First-principles data

monoclinic K3CoNi2F9 (No. 12) was studied in r²SCAN, where its net spin moment equals 0.07 μB per atom.
cubic CdZnIn4O8 (No. 216) (uniaxially strained by +0.75% along [001]) was studied in PBE, where its strain energy per atom equals 0.214 meV atom⁻¹ and its uniaxial stress σ (positive in tension) equals 0.734 GPa.
trigonal Al2NP (No. 156) (under 4.5 GPa) was studied in LDA, where its volume per atom equals 14.2 Å³ per atom.
orthorhombic VGeSi (No. 22) was studied in PBEsol, where its density of electronic states g(E) within roughly 0.2 eV on either side of the Fermi level equals 0.605 states/eV per atom.
Within PBEsol, monoclinic Cu2CdSnO4 (No. 12) (+2% (001) biaxial strain, out-of-plane dimension fixed) is found to have a mean nearest-neighbour (NN) spacing of 1.949 angstrom.
Within LDA, Se (C2/m) (remark: doubtful) is found to have a density of electronic states g(E) within roughly 0.2 eV on either side of the Fermi level of 0.179 states/eV per atom.
VPtSe4 (P2/m) (at 6 GPa) was studied in PBE, where its density of electronic states g(E) within roughly 0.2 eV on either side of the Fermi level equals 0.481 states/eV per atom, its spin polarization around the Fermi energy equals 56.95 % and its largest on-site spin moment equals 1.265 μB.
tetragonal AgAuF4 (No. 140) (fixed NaAuF4 cell) was studied in PBE, where its mean nearest-neighbour (NN) spacing equals 2.064 angstrom and its avg. NN distance at the Ag site (8 neighbors) equals 2.509 angstrom.
hexagonal ZnSe ((0001) biaxial strain, ε = +1.5%) was studied in HSE06@PBE, where its theoretical VBM–CBM gap equals 2.32 eV. In experiments on unstrained ZnSe (wurtzite, P63mc), the band gap is 2.8 eV (0 K, direct).
Within LDA, cubic MoCr2 (No. 227) is found to have a theoretical VBM–CBM gap of 0.00 eV.
trigonal InGaAs2 (No. 156) was studied in PBEsol, where its volume per atom equals 25.4 Å³ per atom.
rhombohedral ZrTa4W3C8 (No. 160) ((0001) biaxial strain, ε = -0.8%) was studied in PBEsol, where its density of electronic states g(E) within roughly 0.4 eV on either side of the Fermi level equals 0.375 states/eV per atom and its mean in-plane stress (negative in compression) equals -4.352 GPa.
Sn2AsBr (Pmn21) (-1% biaxial strain in the (010) plane) was studied in rev-vdW-DF2, where its unit-cell parameter a equals 4.139 angstrom, its unit cell dimension b equals 11.59 angstrom, its length of lattice vector c equals 4.821 angstrom, its crystal density equals 5.634 g cm⁻³, its mean nearest-neighbour (NN) spacing equals 2.782 angstrom and its shortest Br–X distance (X in the first shell) equals 2.918 angstrom.
NbZrO4 (P-4m2) was studied in PBEsol, where its crystal density equals 6.431 g cm⁻³, its mean nearest-neighbour (NN) spacing equals 2.058 angstrom, its unit-cell parameter a equals 3.559 angstrom, its length of lattice vector c equals 5.060 angstrom and its avg. NN distance at the Nb site (4 neighbors) equals 2.042 angstrom.
Within PBE, monoclinic Sn2GeSi (No. 6) ([010]–[100] shear strain: +3.6%) is found to have a density of electronic states g(E) within roughly 0.4 eV on either side of the Fermi level of 0.098 states/eV per atom, a strain energy per atom of 3.691 meV atom⁻¹ and a shear stress component of 1.151 GPa.
rhombohedral Cs2O (No. 166) (uniaxially strained by -3% along [1-100]) was studied in PBE (remark: without LO-TO splitting), where its ω_max(Γ) equals 281 cm^-1.
Within PET-MAD-S 1.6 (machine-learned potential), Pb2SbBr (P3m1) is found to have a formation energy of -0.44 eV per atom.
Within PBE, trigonal YAlN2 (No. 156) is found to have a theoretical E_g^dir of 2.507 eV.
Within SevenNet-0 (machine-learned potential), orthorhombic Pb2ZrTiO6 (No. 38) ((001) biaxial strain, ε = +1.5%) is found to have a strain energy per atom of 2.187 meV atom⁻¹ and a mean in-plane stress (negative in compression) of 1.706 GPa.
Within MACE-MPA-0 (machine-learned potential), ZnCuIn4O8 (F-43m) (remark: without LO-TO splitting) is found to have an ω_max(Γ) of 551 cm^-1.
MgSn2ZnO4 (Pm) was studied in vdW-DF, where its direction-averaged hole mass m_h (harmonic mean) equals 0.716 mₑ.
Within PBE0@PBE, a sheet of Hf3S4Se2 (-1% uniaxial strain in its plane, at right angles to a shortest lattice vector) is found to have a theoretical E_g^dir of 2.695 eV.
Within r²SCAN, Ge2Si3 (C2/m) is found to have an avg. NN distance at the Ge site (4 neighbors) of 2.418 angstrom.
Within PET-OMat-S (machine-learned potential), trigonal Hg2SeTe (No. 156) is found to have an incompressibility of 36 GPa.